First-principles data

rev-vdW-DF2 predicts that the band of the O-H stretch of OH bonded to Hf and Si (one mode per cell) at the reacting site after the step O-H* + Hf(OMe)4 → O-Hf(OMe)3* + MeOH on hydroxylated (101) face of α-cristobalite SiO₂ with 4.9 OH nm⁻² present as single silanols (1.6 nm² cell) (remark: not checked against measurements; the product may have lower forms) has an IR band intensity per simulation cell (electric field along the surface normal) of 15 km/mol.